Simulation summary

r2SCAN+rVV10 run on α-cristobalite SiO2(101) with a single-silanol density of 4.9 nm⁻², band of the symmetric Si-O stretch of O bonded to two Si (mixed with the motion of the slab's own bonds; one mode per cell) at the reacting site after the step O-H* + SiPh(OMe)3 → O-SiPh(OMe)2* + MeOH, cell area 1.6 nm² (remark: the product may have lower forms) finished: average length of the bonds undergoing the stretching vibration = 1.613 angstrom, Cartesian interatomic force constant along the bond = 26.7 eV/Å²
GGA-PBEsol run on amorphous InGaZnO4 with 6.9 OH/nm², band of the Al-Cl stretch of Cl bonded to Al (one mode per cell) at the reacting site after the step O-AlCl2* + H2O → O-AlCl(OH)* + HCl (earlier: AlCl3 monomer binds at O-H and loses Cl as HCl), cell area 1.2 nm² (remark: one small patch, and a learned potential made the glass; the product may have lower forms) finished: average length of the bonds undergoing the stretching vibration = 2.116 angstrom
r2SCAN+rVV10 run on pristine Al(111) slab, band of the Al-Cl stretch of Cl bonded to Al and Mo (2 modes per cell) at the reacting site after the step MoCl5 → MoCl4* + Cl*, cell area 1.1 nm² (remark: the product may have lower forms) finished: average length of the bonds undergoing the stretching vibration = 2.310 angstrom, Cartesian interatomic force constant along the bond = 4.7 eV/Å², fraction of the band's vibrational character from the assigned motion = 60 %
GGA-PBEsol run on pristine Ir(111) slab, band of the antisymmetric Si-F stretch of F bonded to Si (the lower in wavenumber of 2 such; one mode per cell) at the reacting site before the step F* + SiF3* → SiF4 (earlier: SiF4 dissociates at its bond to F), cell area 1.0 nm² finished: average length of the bonds undergoing the stretching vibration = 1.602 angstrom
rev-vdW-DF2 run on Si(100)-2×1 saturated with one NH2 and one H per dimer (NH2 groups aligned on one side of the row), band of the Si-H stretch of SiH bonded to three Si (one mode per cell) at the reacting site before the step N-H* + Hf(NEtMe)4 → N-Hf(NEtMe)3* + HNEtMe, cell area 1.2 nm² finished: average length of the bonds undergoing the stretching vibration = 1.511 angstrom
r2SCAN+rVV10 run on hydroxylated α-Al2O3(1-102) with terminal and bridging OH densities of 4.1 and 4.1 nm⁻², band of the O-H stretch of OH bonded to Al (4 modes per cell) at the reacting site before the step O-H* + HfCl4 → O-HfCl3* + HCl, cell area 1.2 nm² finished: average length of the bonds undergoing the stretching vibration = 0.958 angstrom, Cartesian interatomic force constant along the bond = 51.0 eV/Å²
GGA-PBEsol run on pristine Cu(111) slab, band of the C-C stretch of CH bonded to two C and Ru (the higher in wavenumber of 2 such; 2 modes per cell) at the reacting site after the step RuCp2 → Ru(C5H5)* + C5H5*, cell area 0.9 nm² (remark: the product may have lower forms) finished: average length of the bonds undergoing the stretching vibration = 1.435 angstrom
GGA-PBEsol run on p(2×2)-O on Ru(0001) at a quarter monolayer in hcp hollows, band of the Ru-O stretch of O bonded to Ru and W (one mode per cell) at the reacting site after the step WF6 → WF5* + F*, cell area 1.0 nm² (remark: the product may have lower forms) finished: average length of the bonds undergoing the stretching vibration = 2.009 angstrom